monoclinic HfO2, (S_O + Si_Hf) complex by PBE0 (remark: the host may rearrange around S_O–Si_Hf(+8); S_O–Si_Hf(+8) may not be converged; S_O(+8) may not be converged; a level of S_O–Si_Hf may be missing) → binding energy of the complex (S_O⁸⁺ + Si_Hf⁰ ⇌ (S_O-Si_Hf)⁸⁺, positive if bound) 3.43 eV